DFT results

At the RPBE level, a single tungsten adatom on tungsten (110) with titanium on a quarter of the top-layer lattice sites (remark: the same calculation in r2SCAN+rVV10 missed its lab check on metal adatoms; the added element's arrangement is assumed) shows an energy of adsorption from the free atom (negative for stable adsorption) of -6.463 eV. According to RPBE, a single Mo adatom on the Ru(0001) surface whose outermost layer is one-quarter Ir (remark: the same calculation in r2SCAN+rVV10 missed its lab check on metal adatoms; the added element's arrangement is assumed) has an energy of adsorption from the free atom (negative for stable adsorption) of -4.717 eV. At the r²SCAN+rVV10 level, a single chlorine atom on the (110) face of molybdenum (remark: not checked against measurements) shows an energy of adsorption from the free atom (negative for stable adsorption) of -4.565 eV. At the DFT (PBEsol) level, an isolated Ir adatom on Cu(100) under 1.5% biaxial compressive strain (remark: the same calculation in r2SCAN+rVV10 missed its lab check on metal adatoms) shows an energy of adsorption from the free atom (negative for stable adsorption) of -5.705 eV.